According to PBEsol, hexagonal AlGaPd2Zn4 [P-6m2, no. 187] has a C33 of 182.1 GPa, a C44 of 35.06 GPa, a Hill-averaged Poisson ratio of 0.339, an isotropic aggregate VP of 4.781 km/s, a transverse elastic wave velocity in the polycrystal of 2.361 km/s and a Debye temperature from elastic constants of 318.9 K.
At the LDA level, tetragonal K2NaF3 [I4/mmm, no. 139] shows a C33 of 112.7 GPa, a C44 of 16.32 GPa, a Hill-averaged Poisson ratio of 0.281, an isotropic aggregate VP of 5.412 km/s, a transverse elastic wave velocity in the polycrystal of 2.988 km/s and a Debye temperature from elastic constants of 397.9 K.
According to PBEsol, rhombohedral Nb5Zr2 [R-3m, no. 166] has a C33 of 163.5 GPa, a C44 of 32.05 GPa, a Hill-averaged Poisson ratio of 0.429, an isotropic aggregate VP of 4.588 km/s, a transverse elastic wave velocity in the polycrystal of 1.621 km/s and a Debye temperature from elastic constants of 206.9 K.
At the PBEsol level, hexagonal AlPtSr [P-62m, no. 189] shows a C33 of 144.7 GPa, a C44 of 44.76 GPa, a Hill-averaged Poisson ratio of 0.334, an isotropic aggregate VP of 3.842 km/s, a transverse elastic wave velocity in the polycrystal of 1.920 km/s and a Debye temperature from elastic constants of 231.8 K.
According to PBEsol, rhombohedral Ga3InPSb3 [R3m, no. 160] has a C33 of 105.5 GPa, a C44 of 27.20 GPa, a Hill-averaged Poisson ratio of 0.268, a HV (empirical estimate) of 4.512 GPa, an isotropic aggregate VP of 4.176 km/s and a transverse elastic wave velocity in the polycrystal of 2.351 km/s.
According to PBEsol, rhombohedral La2Ca3 [R-3m, no. 166] has a C33 of 46.58 GPa, a C44 of 8.38 GPa, a Hill-averaged Poisson ratio of 0.297, an isotropic aggregate VP of 3.180 km/s, a transverse elastic wave velocity in the polycrystal of 1.709 km/s and a Debye temperature from elastic constants of 169.1 K.
According to r²SCAN, Ti2ZrAl5 [I4/mmm] has a C33 of 214.2 GPa, a C44 of 106.5 GPa, a Hill-averaged Poisson ratio of 0.200, an isotropic aggregate VP of 7.580 km/s, a transverse elastic wave velocity in the polycrystal of 4.642 km/s and a Debye temperature from elastic constants of 598.2 K.
According to PBEsol, hexagonal InScS2 [P63/mmc, no. 194] has a C33 of 118.9 GPa, a C44 of 30.38 GPa, a Hill-averaged Poisson ratio of 0.245, an isotropic aggregate VP of 4.771 km/s, a transverse elastic wave velocity in the polycrystal of 2.772 km/s and a Debye temperature from elastic constants of 329.9 K.
According to PBEsol, LiAlSe2 [P-4m2] has a C33 of 56.28 GPa, a C44 of 16.35 GPa, a Hill-averaged Poisson ratio of 0.324, an isotropic aggregate VP of 4.286 km/s, a transverse elastic wave velocity in the polycrystal of 2.186 km/s and a Debye temperature from elastic constants of 257.9 K.
According to PBEsol, tetragonal Zn2Ni3W [P4/mmm, no. 123] has a C33 of 239.4 GPa, a C44 of 137.2 GPa, a Hill-averaged Poisson ratio of 0.298, an isotropic aggregate VP of 5.361 km/s, a transverse elastic wave velocity in the polycrystal of 2.873 km/s and a Debye temperature from elastic constants of 417.6 K.
According to PBEsol, trigonal TiCdTeO6 [P312, no. 149] has a C33 of 132.7 GPa, a C44 of 33.95 GPa, a Hill-averaged Poisson ratio of 0.330, an isotropic aggregate VP of 5.670 km/s, a transverse elastic wave velocity in the polycrystal of 2.855 km/s and a Debye temperature from elastic constants of 413.1 K.
At the PBEsol level, hexagonal In3Zr4 [P6/mmm, no. 191] shows a C33 of 217.9 GPa, a C44 of 68.15 GPa, a Hill-averaged Poisson ratio of 0.217, an isotropic aggregate VP of 5.162 km/s, a transverse elastic wave velocity in the polycrystal of 3.103 km/s and a Debye temperature from elastic constants of 367.4 K.
At the PBEsol level, tetragonal Ir2Ta2La [I4/mmm, no. 139] shows a C33 of 219.2 GPa, a C44 of 52.40 GPa, a direction-averaged ωp of 4.535 eV, an intraband plasma energy for polarisation parallel to the basal plane of 4.910 eV, an unscreened plasma frequency along c of 3.671 eV and a bulk resistivity × MFP, directional mean of 12.38 10⁻¹⁶ Ω m².
According to LDA, ZnAlBTe4 [I-4] has a C33 of 67.81 GPa, a C44 of 37.20 GPa, a Hill-averaged Poisson ratio of 0.277, an isotropic aggregate VP of 3.781 km/s, a transverse elastic wave velocity in the polycrystal of 2.100 km/s and a Debye temperature from elastic constants of 232.2 K.
At the PBEsol level, LaYCu2O4 [P-3m1] shows a C33 of 240.6 GPa, a C44 of 11.37 GPa and a Hill-averaged Poisson ratio of 0.387.
At the LDA level, trigonal ScLiTe2 [P-3m1, no. 164] shows a C33 of 68.64 GPa, a C44 of 31.46 GPa, a Hill-averaged Poisson ratio of 0.217, an isotropic aggregate VP of 3.909 km/s, a transverse elastic wave velocity in the polycrystal of 2.350 km/s and a Debye temperature from elastic constants of 268.5 K.
According to PBE0, tetragonal TiCu2Ag2Te4 [I-42m, no. 121] has a C33 of 65.82 GPa, a C44 of 17.71 GPa, a Hill-averaged Poisson ratio of 0.312, an isotropic aggregate VP of 3.263 km/s, a transverse elastic wave velocity in the polycrystal of 1.705 km/s and a Debye temperature from elastic constants of 189.2 K.
At the PBEsol level, tetragonal GaW2Si3 [P4mm, no. 99] shows a C33 of 443.7 GPa, a C44 of 205.2 GPa, a direction-averaged ωp of 3.571 eV, an intraband plasma energy for polarisation parallel to the basal plane of 4.113 eV, an unscreened plasma frequency along c of 2.101 eV and a bulk resistivity × MFP, directional mean of 18.54 10⁻¹⁶ Ω m².
At the PBEsol level, trigonal MoTa5 [P-3m1, no. 164] shows a C33 of 301.0 GPa, a C44 of 76.97 GPa, a direction-averaged ωp of 6.594 eV, an intraband plasma energy for polarisation parallel to the basal plane of 6.605 eV, an unscreened plasma frequency along c of 6.573 eV and a bulk resistivity × MFP, directional mean of 6.364 10⁻¹⁶ Ω m².
According to PBEsol, tetragonal AlNi6Ta [P4/mmm, no. 123] has a C33 of 322.5 GPa, a C44 of 150.8 GPa, a Hill-averaged Poisson ratio of 0.277, an isotropic aggregate VP of 6.098 km/s, a transverse elastic wave velocity in the polycrystal of 3.387 km/s and a Debye temperature from elastic constants of 499.3 K.
According to PBEsol, tetragonal Zn2AuLa3 [P4/mmm, no. 123] has a C33 of 75.57 GPa, a C44 of 31.90 GPa, a direction-averaged ωp of 4.314 eV, an intraband plasma energy for polarisation parallel to the basal plane of 4.549 eV, an unscreened plasma frequency along c of 3.800 eV and a bulk resistivity × MFP, directional mean of 13.01 10⁻¹⁶ Ω m².
According to PBEsol, trigonal Ta3VCN3 [P3m1, no. 156] has a C33 of 834.4 GPa, a C44 of 201.7 GPa, a Hill-averaged Poisson ratio of 0.230, an isotropic aggregate VP of 6.975 km/s, a transverse elastic wave velocity in the polycrystal of 4.132 km/s and a Debye temperature from elastic constants of 626.9 K.
At the PBEsol level, hexagonal Li3P shows a C33 of 108.1 GPa, a C44 of 25.81 GPa, a Hill-averaged Poisson ratio of 0.165, an isotropic aggregate VP of 7.730 km/s, a transverse elastic wave velocity in the polycrystal of 4.895 km/s and a Debye temperature from elastic constants of 659.8 K.
At the HSE06 level, hexagonal AlZn2La3Mg3 [P-62m, no. 189] shows a C33 of 78.24 GPa, a C44 of 37.20 GPa, a Hill-averaged Poisson ratio of 0.286, an isotropic aggregate VP of 4.070 km/s, a transverse elastic wave velocity in the polycrystal of 2.227 km/s and a Debye temperature from elastic constants of 249.4 K.